First-principles data

- Bi2SnBa in Cmcm: r2SCAN+rVV10 C44 3.4 GPa, C55 21.4 GPa, C66 9.3 GPa
- Pu(SeO3)2 in P21/c: DFT-r2SCAN C44 34.5 GPa, C55 22.3 GPa, C66 29.9 GPa, C15 7.5 GPa, C25 10.6 GPa, C35 4.1 GPa
- SnRb4O4 in P-1: DFT-r2SCAN C24 3.5 GPa, C25 5.0 GPa, C26 1.8 GPa, C34 -4.2 GPa, C35 0.4 GPa, C36 2.3 GPa
- CuLaSrS3 in Cmcm: DFT-r2SCAN C11 123 GPa, C12 35.3 GPa, C13 24.1 GPa, C22 70.1 GPa, C23 33.3 GPa, C33 96.2 GPa